First-principles data

BiZnPTe in R-3m, +1% biaxial strain in the (0001) plane by r2SCAN → computed band gap Eg 0.68 eV
TaZrLu2N4 in P2/m, No. 10, in the unit cell of Sc2ZrTaN4 by r2SCAN → computed band gap Eg 0.00 eV
Sr6AsP2At3 in C2/m, +1% uniaxial strain along [100] by vdW-DF2 → computed band gap Eg 1.54 eV
AlGaIr2Zr2 in P-6m2, No. 187 by HSE06 → computed band gap Eg 0.00 eV